reaction Mo((CH3)3CN)2Cl2* → Mo(CH3C(CH2)(CH3)N)((CH3)3CN)Cl2* + H* on Mo(110) / RPBE//rev-vdW-DF2 (remark: this method puts whole depositions too far uphill) / reaction energy (each species adsorbed separately): -0.08 eV
reaction Ru(C6H6)(chd)* → Ru(chd)* + C6H6* on Ru(10-15), chd: 1,3-cyclohexadiene / optB88-vdW//rev-vdW-DF2 (remark: this method puts whole depositions too far uphill) / reaction energy (each species adsorbed separately): -2.05 eV
elementary step Al(CH3CH(CH2)CH3)3I* → Al(CH3CH(CH2)CH3)2I* + CH3CH(CH2)CH3* over the Al-terminated (110) surface of Al3Ta / optB88-vdW//rev-vdW-DF2 (remark: this method puts whole depositions too far uphill) / reaction energy (each species adsorbed separately): -0.27 eV
the reaction CH3N* → CH3* + N* on Ru/Si-terminated CsCl-type RuSi(110) / optB88-vdW//rev-vdW-DF2 (remark: not checked against measurements) / reaction energy (each species adsorbed separately): 0.76 eV
elementary step CH2C(CH)OH* + * → CH2C(CH)O* + H* on Rh(111) / RPBE//rev-vdW-DF2 (remark: not checked against measurements) / reaction energy (each species adsorbed separately): 0.27 eV
the reaction CHCC* → CH* + C2* on Si-terminated CoSi2(111) / r²SCAN+rVV10//rev-vdW-DF2 (remark: not checked against measurements) / reaction energy (each species adsorbed separately): 0.87 eV
the reaction SiCl2N(C(CH3)(NCH3))(CH3)* → Me-amd* + SiCl2* on Si-terminated NiSi2(111), Me-amd: N,N'-dimethylacetamidinate / RPBE//rev-vdW-DF2 (remark: not checked against measurements) / reaction energy (each species adsorbed separately): -0.10 eV
Cl-passivated Si(100)-2×1 with each dimer atom bonded to one Cl, reaction BuSH → SBu* + H* (by S-H scission, opening one of the surface's Si-Si bonds; BuSH = butanethiol), 1.18 nm² supercell / HSE06-D3(BJ)//r²SCAN+rVV10 (remark: not checked against measurements) / reaction energy (from the separated reactants to the adsorbed products): -0.05 eV
2×1-reconstructed Si(001) with a single atomic layer of Ge at the surface, otherwise H-saturated, reaction Cl* + H* → HCl(g) (recombinative desorption) with one atom from each of two neighbouring top atoms that aren't dimerised (GeH-Cl and GeH-H), 2.36 nm² surface cell / HSE06-D3(BJ)//r²SCAN+rVV10 (remark: not checked against measurements) / reaction energy (to the separated products): 0.49 eV
*MoO2Br2 + *SiI3 → *MoO2Br + *SiBrI3 on Si-terminated tetragonal-phase MoSi2(112) / rev-vdW-DF2 (remark: this method puts whole depositions too far uphill; the surface itself rearranges) / reaction energy (each species adsorbed separately): 0.49 eV
clean TiN(100), reaction NMe3 → C3H8N* + H* (by C-H scission, on the surface's metal atoms; NMe3 = trimethylamine), 1.16 nm² supercell / RPBE//r²SCAN+rVV10 (remark: not checked against measurements) / reaction energy (from the separated reactants to the adsorbed products): 1.13 eV
the reaction Ni(Me-amd)* + H* → Ni* + HMe-amd* on Ni(111), HMe-amd: N,N'-dimethylacetamidine, Me-amd: N,N'-dimethylacetamidinate / RPBE//rev-vdW-DF2 (remark: this method puts whole depositions too far uphill) / reaction energy (each species adsorbed separately): 0.65 eV
bond scission in MoO(HCl)(NH2)Cl2* to give MoO(NH2)Cl2* and HCl* on a β-Mo2N(001) slab terminated by Mo and N atoms / r²SCAN+rVV10//rev-vdW-DF2 (remark: this method puts whole depositions too far uphill) / reaction energy (each species adsorbed separately): -0.05 eV
CHCHCCHCHC* fragmentation step giving CCHCHC* + C2H2* on an W(110) slab / r²SCAN+rVV10//rev-vdW-DF2 (remark: not checked against measurements) / reaction energy (each species adsorbed separately): -1.41 eV
elementary step *HBr → *Br + *H on the Si-terminated (10-12) surface of NbSi2 / r²SCAN+rVV10//rev-vdW-DF2 (remark: not checked against measurements) / reaction energy (each species adsorbed separately): -1.94 eV
dissociation of adsorbed SiF3N(CH3)2 into adsorbed SiF2N(CH3)2 and F on the Co/Si-terminated CoSi(100) surface / rev-vdW-DF2 (remark: not checked against measurements) / reaction energy (each species adsorbed separately): -0.72 eV
elementary step CH3NCH2O* + * → CH3NCHO* + H* on Cu(111) / r²SCAN+rVV10//rev-vdW-DF2 (remark: not checked against measurements) / reaction energy (each species adsorbed separately): -0.74 eV
hydroxylated m-ZrO2(-111) with 4.5 bridging OH/nm², reaction BuPO3H2* → BuPO3H2 at a full inhibitor layer of butylphosphonic acid (bound by BuPO3H2 + OH* → PC4H10O3* + H2O; 4.5 per nm²), 1.33 nm² supercell / optB88-vdW//r²SCAN+rVV10 (remark: r2SCAN+rVV10 missed its lab check on layers' densities and losses) / reaction energy (to the separated products): 2.29 eV
Al(CH2CHCH2)(CH3)* dissociation into Al(CH2CHCH2)* and CH3* on the Al/Co-terminated CoAl(110) surface / RPBE//rev-vdW-DF2 (remark: this method puts whole depositions too far uphill) / reaction energy (each species adsorbed separately): 0.41 eV
a-Si3N4 with 4.3 NH2/nm² and 4.3 NH/nm², reaction [C6H4N3]* + Mo(CO)6 → [C6H4N3]Mo(CO)5* + CO at a full inhibitor layer of benzotriazole (bound by benzotriazole + NH2* → C6H4N3* + NH3; 3.4 per nm²), less one molecule per cell,, 1.16 nm² supercell / ωB97M-V//r²SCAN+rVV10 (remark: not checked against measurements; its edge-sharing tetrahedra may be unusually reactive; one patch of a glass that a learned potential made; the separated products may be too high; the slab has a lower form) / reaction energy (from the separated reactants to the separated products): 0.33 eV
*CH2CCHCCH2 → *CH2CCHCCH + *H on RuAl(100) (Al-terminated) / rev-vdW-DF2 (remark: not checked against measurements) / reaction energy (each species adsorbed separately): 0.21 eV
Ta–ligand bond scission (Ta(HN(CH3)2)(NH2)* → Ta(NH2)* + HN(CH3)2*) on the N termination of ε-TaN(10-11) / optB88-vdW//rev-vdW-DF2 (remark: this method puts whole depositions too far uphill) / reaction energy (each species adsorbed separately): -0.26 eV
amorphous SiO2 with a surface F density of 4.1 nm⁻², reaction Mo(CO)6 → Mo(CO)5* + CO, 1.45 nm² supercell / optB88-vdW//r²SCAN+rVV10 (remark: not checked against measurements; one patch of a glass that a learned potential made; the slab has a lower form) / reaction energy (from the separated reactants to the adsorbed products): 0.69 eV / reaction energy (from the separated reactants to the separated products): 0.85 eV / desorption energy of the gaseous product: 0.16 eV
amorphous Al2O3 with 7.2 OH per nm², reaction O-H* + Hf(NMe2)4 → O-Hf(NMe2)3* + HNMe2 (Hf(NMe2)4 = tetrakis(dimethylamido)hafnium) at a full inhibitor layer of acetic acid (bound by AcOH + OH* → C2H3O2* + H2O; 5.4 per nm²), less one molecule per cell,, 1.11 nm² cell / ωB97M-V//r²SCAN+rVV10 (remark: not checked against measurements; one patch of a glass that a learned potential made; the reference layer relaxed to a lower form; the slab has a lower form) / reaction energy (from the separated reactants to the separated products): -0.07 eV
AlCl3* + CuI* -> AlCl3I* + Cu* on Al-terminated θ-CuAl2 (001) / RPBE//rev-vdW-DF2 (remark: this method puts whole depositions too far uphill; the surface itself rearranges) / reaction energy (each species adsorbed separately): 0.62 eV
Cu2O(100) with bridging OH at an areal density of 5.6/nm², standing in for copper's native oxide, reaction WF6 → WF5* + F* (with one of the surface's OH pulled off it and onto the W in the product's settled form, so that the unit has no bond to the surface), 1.43 nm² supercell / HSE06-D3(BJ)//r²SCAN+rVV10 (remark: not checked against measurements; a product has no bond to the surface, and might desorb) / reaction energy (from the separated reactants to the adsorbed products, with the surface annealed): -0.71 eV
MgF2(110), ligand transfer F* + Si(CH3)4 → CH3* + SiF(CH3)3, which hands CH3 to a top Mg atom (originally bonded to 5 F), 1.58 nm² cell / ωB97M-V//r²SCAN+rVV10 (remark: not checked against measurements; the ligand ends on another atom) / reaction energy (from the separated reactants to the separated products): 1.34 eV / desorption energy of the gaseous product: 0.45 eV
the reaction Ti(CH3CH(CH3)O)2* + H* → Ti(CH3CH(CH3)O)* + CH3CH(CH3)OH* on Si-terminated C54-TiSi2(111) / optB88-vdW//rev-vdW-DF2 (remark: this method puts whole depositions too far uphill) / reaction energy (each species adsorbed separately): 1.00 eV
Al(C2H5)Cl2(a) → AlCl2(a) + C2H5(a) at the Al-terminated Al3Ti(110) surface / rev-vdW-DF2 (remark: this method puts whole depositions too far uphill) / reaction energy (each species adsorbed separately): 0.33 eV